First-principles data

Formula  Space group  Theory  Result
ordered Ba0.5Ca0.5Ir2  F-43m, cubic  r2SCAN  bulk elastic modulus 153 GPa
1T-CrTe2  -  r2SCAN  calculated density 6.34 g/cm³; decomposition energy (negative if stable) 23 meV per atom; energy of cohesion 3.03 eV/atom; electronic density of states at the Fermi level N(E_F) 0.44 per eV per atom